Within DFT-r2SCAN, Pb_Ba in tetragonal BaTiO3 (P4mm, no. 99) (remark: the perfect host is probably unstable at 0 K) is found to have a lead Bader net charge at a total defect charge of 0 of 1.43 e.
Within r2SCAN+rVV10, a top Pb atom (originally bonded to 7 F) carrying 1 NH3 on β-PbF2 (111) surface (1.35 nm² cell) is found to have a Bader net atomic charge (NAC) of Pb of 1.57 e, a sum of the Bader charges of the ligands of 0.10 e, an outward displacement of the Pb atom of 0.08 Å, a shortest surface bond of the Pb atom of 2.48 Å and a CN of Pb to the surface (remaining bonds, excluding ligands) of 3.